Simulation summary

Crystal	Space group	Method	Magnetic moment per atom [μB/atom]
monoclinic W3NiP2	P21/m, No. 11	r²SCAN	0.00
orthorhombic Ba2ZnO3	Cmcm, No. 63	r²SCAN	0.00
KSrPdH4	I4mm	r²SCAN	0.00
orthorhombic NiSnS	Pca21, No. 29	r²SCAN	0.00
tetragonal LuSbTe	P4/nmm, No. 129	r2SCAN+rVV10	0.00
tetragonal CsPbClF2	P4mm, No. 99	r2SCAN+rVV10	0.00
NaCuH3	I4/mmm	r²SCAN	0.00
CuIn2	Fm-3m	r²SCAN	0.00
Nb2W	Cmme	r²SCAN	0.00
Tl2CdSiTe4	I-42m	r2SCAN+rVV10	0.00
cubic NaIrCdH6	F-43m, No. 216	r²SCAN	0.00
BaMg2RhH8	R-3m	r2SCAN+rVV10	0.00